DFT results

r2SCAN ΔSCF predicts that W_Ga in 3C-gallium phosphide (charge -1, atom: Ga with 4 P at 2.36 to 2.37 Å, 3.9 Å from the defect) (remark: such values missed their lab check, which had only other elements; one k-point can split like atoms by about 0.3 eV) has a Ga 2p core-level shift relative to the perfect crystal of -0.49 eV, an initial-state term of ΔEB(Ga 2p) (defective minus perfect crystal) of -0.36 eV and a final-state contribution to the Ga 2p core-level shift relative to the perfect crystal of -0.13 eV.
DFT (PBEsol) gives the band of the C-C stretch of CH bonded to two C and Ru (the lower in wavenumber of 2 such; 2 modes per cell) at the reacting site after the step RuCp2 → C10H9Ru* + H* (RuCp2 dissociates at a C-H bond of a ring) on iridium(111) carrying a quarter monolayer of oxygen in fcc hollows, (2×2) (1.0 nm² surface cell) (remark: the product may have lower forms) an avg. bond length (stretching bonds) of 1.433 angstrom.
rev-vdW-DF2 predicts that the band of the Hf-O stretch of O bonded to Hf and Si (the higher in wavenumber of 2 such; one mode per cell) at the reacting site after the step O-H* + SiH3(NSi2H6) → O-SiH3* + disilazane on hydroxylated monoclinic HfO2(-111) slab carrying 2.3 bridging and 2.3 terminal OH groups per square nanometer (1.3 nm² surface cell) (remark: such values missed their lab check in r2SCAN+rVV10; the product may have lower forms) has an ω_harm of 593 cm⁻¹.
HSE06 on r2SCAN geometries predicts that an In atom (bonded to 5 O; 2.70 Å from the defect) at an O vacancy (charge +2; the missing O was bonded to 4 In; nearest metals In at 2.1 Å, In at 2.2 Å, In at 2.5 Å, In at 2.7 Å and In at 3.0 Å) in amorphous In-Ga-Zn-O (In:Ga:Zn = 10:1:1) (remark: such values missed their lab check, which had only other elements; a learned potential made the glass; includes a lasting rearrangement of the glass) has a C_Q (e²qQ/h) of ¹¹⁵In of 165 MHz.